Simulation summary

## TaW3Mo8 (Immm), (001) surface, 14.2 Å film
HSE06 results
DOS within ~0.2 eV of EF: 0.521 states/eV per atom

## SrMg5In2 (Immm), (010) surface, 8.7 Å film
PBEsol results
remark: doubtful
DOS within ~0.2 eV of EF: 0.501 states/eV per atom

## Y3IrPd2Al3 (P-62m), (10-10) surface, 12.1 Å film
PBEsol results
DOS within ~0.2 eV of EF: 0.741 states/eV per atom

## Pd5Ag2 (C2/c), (110) surface, 9.0 Å film
PBEsol results
DOS within ~0.2 eV of EF: 1.454 states/eV per atom

## Ta3TiC4, (11-20)-oriented film, film thickness ~8 Å, {110}-oriented with respect to the parent cubic axes
r2SCAN results
DOS within ~0.2 eV of EF: 0.318 states/eV per atom

## AuNiBi2 (P-3m1)
HSEsol+SOC results
DOS within ~0.2 eV of EF: 0.356 states/eV per atom
average vF: 7.209 10⁵ m/s

## MgAg8Sn2 (C2/m), (110) surface, 7.9 Å film
MS-B86bl results
DOS within ~0.2 eV of EF: 0.423 states/eV per atom

## (100)-oriented AuCu2In4 surface (C2/m), 10.7 Å slab
r2SCAN+SOC results
remark: doubtful
DOS within ~0.2 eV of EF: 0.419 states/eV per atom

## (100)-oriented FePtNi2 surface (I4/mmm), 5.5 Å slab
HSE06 results
remark: doubtful: the cells may be in different spin or electronic states, so their differences needn't come from the stated change
DOS within ~0.2 eV of EF: 0.283 states/eV per atom
DOS spin polarization near EF: -4.42 %
largest on-site spin moment: 3.619 μB

## (11-20)-oriented AgAuPdSn surface (P3m1), 6.2 Å slab
r2SCAN results
DOS within ~0.2 eV of EF: 0.353 states/eV per atom

## HfPdAu2 (Pmmn)
r2SCAN results
DOS within ~0.2 eV of EF: 0.368 states/eV per atom

## Sc4RhPt2Zn (R-3m), (10-10) surface, 4.0 Å film
HSE12s results
DOS within ~0.2 eV of EF: 0.488 states/eV per atom

## (100)-oriented SrRh2Sn2 surface (P4/nmm), 4.5 Å slab
PBEsol results
DOS within ~0.2 eV of EF: 0.514 states/eV per atom

## Sc3Pt2Sn3 (P-62m), (10-10) surface, 12.8 Å film
PBEsol results
DOS within ~0.2 eV of EF: 0.509 states/eV per atom

## (001)-oriented Hf2CoNi6 surface (C2/m), 17.8 Å slab
r2SCAN+rVV10 results
DOS within ~0.2 eV of EF: 0.900 states/eV per atom
DOS spin polarization near EF: -33.08 %
largest on-site spin moment: 1.513 μB

## (11-20)-oriented YZrCu2Ga2 surface (P-6m2), 4.2 Å slab
optB88-vdW results
DOS within ~0.2 eV of EF: 1.188 states/eV per atom

## (100)-oriented La3InSn3 surface (C2/m), 11.4 Å slab
vdW-DF-cx results
DOS within ~0.2 eV of EF: 0.827 states/eV per atom

## Ta5Sn (Cmmm), (010) surface, 6.8 Å film
r2SCAN results
DOS within ~0.2 eV of EF: 1.437 states/eV per atom

## (110)-oriented NbRhAu surface (I4mm), 11.9 Å slab
HSE06 results
DOS within ~0.2 eV of EF: 0.467 states/eV per atom

## Ru2Rh3Pt4 (C2/m), (100) surface, 5.5 Å film
r2SCAN results
DOS within ~0.2 eV of EF: 1.371 states/eV per atom

## TiAuAl (P-6m2)
rev-vdW-DF2 results
DOS within ~0.2 eV of EF: 0.811 states/eV per atom
average vF: 3.002 10⁵ m/s

## (11-20)-oriented BaIr2PdGa4 surface (R-3m), 6.4 Å slab
PBEsol results
remark: doubtful
DOS within ~0.2 eV of EF: 0.614 states/eV per atom

## CrRh2, (010)-oriented film, film thickness ca. 14 Å, Miller–Bravais indices {10-10} in the hexagonal parent, Ni substitution at the outermost Rh positions
PBEsol results
DOS within ~0.2 eV of EF: 1.241 states/eV per atom
DOS spin polarization near EF: -1.18 %

## (010)-oriented NbPtSi surface (Pnma), 3.8 Å slab
HISS results
DOS within ~0.2 eV of EF: 0.450 states/eV per atom

## (10-10)-oriented Au3Cu2Zn3 surface (P-62m), 6.0 Å slab
HSE06 results
remark: doubtful
DOS within ~0.2 eV of EF: 0.281 states/eV per atom

## (110)-oriented HfPtNiIn surface (F-43m), 4.5 Å slab
HSE06 results
DOS within ~0.2 eV of EF: 0.648 states/eV per atom

## HfTi3C2As2 (P3m1), (11-20) surface, 8.0 Å film
r2SCAN+SOC results
DOS within ~0.2 eV of EF: 0.375 states/eV per atom

## (001)-oriented MgIr2O6 surface (P4_2/mnm), 4.6 Å slab
PBEsol results
DOS within ~0.2 eV of EF: 1.243 states/eV per atom

## (100)-oriented Ti5Sn surface (Cmmm), 4.0 Å slab
SOGGA results
DOS within ~0.2 eV of EF: 1.480 states/eV per atom

## (100)-oriented MgCu5 surface (C2/m), 7.8 Å slab
SG4 results
DOS within ~0.2 eV of EF: 0.319 states/eV per atom

## (100)-oriented AuAg2 surface (Immm), 10.0 Å slab
r2SCAN+SOC results
remark: doubtful
DOS within ~0.2 eV of EF: 0.224 states/eV per atom

## Ti3MoNi2 (P4/mmm), (110) surface, 8.7 Å film
SG4 results
DOS within ~0.2 eV of EF: 1.312 states/eV per atom